W-doped SnO2 (P42/mnm, 2.08% of Sn sites substituted, 5.7×10²⁰ cm⁻³) (neutral dopants arranged periodically, fixed undoped r2SCAN cell, without spin-orbit interaction) was studied in r²SCAN (remark: not checked against measurements), where its carrier group velocity at the Fermi surface divided by that of the pristine host band, corrected for the array's zone folding equals 0.98, its spectral weight retained by the unfolded band at EF equals 98 %, its contribution of tungsten orbitals to the band on the Fermi surface (FS) equals 0.3 % and its fraction of the band on the replaced host atom prior to doping, at the Fermi surface equals 1.1 %.